Calculated properties

We ran r2SCAN+rVV10 on SiMe3Cl adsorbed on TiN(111), with a full layer of O in the places of the next N (coverage 1.08 per nm², intact) (remark: an idealized termination) and found that its shortest adsorbate-surface Cl(ads)···Ti(surf) contact (non-bonded) is 4.13 Å.

We ran r2SCAN+rVV10 on WCl6 adsorbate on a hydroxylated TiO2(001) anatase surface with a terminal OH coverage of 4.7 per nm² (coverage 0.78 per nm², intact) (remark: the real surface's reconstruction is left out) and found that its shortest adsorbate-surface Cl(ads)···Ti(surf) contact (non-bonded) is 3.44 Å and its maximum change in W–Cl bond length upon adsorption is 0.036 Å.